DFT-LDA predicts that WNbS₂Te₂ [Cm] has a DOS within ~0.4 eV of E_F of 0.462 states/eV per atom.